Simulation summary

Task: estimate the r2SCAN+rVV10 result for a sheet of ZrSnS4 [Pmn21] (1 layer).
Answer: average electron effective mass 0.34 m_e

Task: estimate the MS1 result for a (1 1 0) slab of Ti$_5$S$_4$ [I4/m] (6.6 Å thick film).
Answer: work function φ 3.39 eV

Q: What does HSE06 give for Ge substituting for Ga (site 1 of 3) in Ga5AlN6 [Pmm2] (1 in 20)?
A: The substitution energy E$_{sub}$ is 2.53 eV.

Q: What does GAM give for In$_3$AlGa$_2$As$_3$Sb$_3$ [P31m]?
A: The V/N is 31.2 Å3/atom.

Task: estimate the vdW-DF result for an isolated sheet of BiSbSeTe$_2$ [Cm] (2L) (remark: doubtful).
Answer: EA 4.37 eV

Task: estimate the HSE06 result for a (10$\bar{1}$0) slab of Ti$_3$Nb$_3$GeSi$_2$ [P$\bar{6}$2m] (17.7 Å thick film).
Answer: DOS within ~0.2 eV of E$_F$ 0.383 states/eV per atom

Q: What does SevenNet-l3i5+D3(BJ) (machine-learned potential) give for ordered Sn$_{1.5}$Ge$_{1.5}$N$_4$ [Imm2]?
A: The bulk modulus is 190 GPa.

Q: What does r2SCAN give for a Te substitutional on Se ($\mathrm{Te_{Se}}$) in La$_5$CSe$_4$ [I4] (1 of 12 replaced)?
A: The length of lattice vector a is 9.524 Å, the lattice constant c is 6.085 Å, the ⟨d$_{NN}$⟩ (dopant site, 6-fold coordination) is 3.182 Å and the atomic volume change ΔΩ/Ω$_0$ is 1.424 %.

Task: estimate the PBEsol result for La$_3$MnGa$_3$Ge$_2$ [P$\bar{6}$2m] (remark: not the ground state).
Answer: polycrystalline transverse sound velocity 2.539 km s⁻¹ and θ$_D$ from the mean sound velocity 301.4 K

Q: What does HISS+SOC give for BaMgS2 [Pnma]?
A: The theoretical E$_{gap}$ is 3.77 eV.

Experimentally, Mn3Ge (D0_22, I4/mmm) has a saturation moment per atom of 0.23 μB (298 K, composition Mn3.4Ge).
Q: What does HSE06 give for Mn$_3$Ge [Pm$\bar{3}$m]?
A: The magnetic moment per atom is 2.36 μB per atom.

Q: What does HSE06 give for MgPt$_5$Ag$_2$ [I4/mmm]?
A: The DOS within ~0.2 eV of E$_F$ is 0.574 states/eV per atom.